Computed values

At the hybrid DFT (HSE06) level, Cu₂ZrP₂ (space group P3̄m1) (+4.5% uniaxial strain parallel to [0001]) (remark: without LO-TO splitting) shows a highest Γ-point phonon frequency of 320 cm^-1.

At the AM05 level, epsilon-Ni₃N (remark: without LO-TO splitting) shows a highest Γ-point phonon frequency of 649 cm^-1.

At the r2SCAN+rVV10 level, AuAlSe₂ (space group P4̄m2) (remark: without LO-TO splitting) shows a highest Γ-point phonon frequency of 298 cm^-1.

According to DFT (r2SCAN), LuTaO4 (space group Cmc21) (remark: without LO-TO splitting) has a highest Γ-point phonon frequency of 918 cm^-1.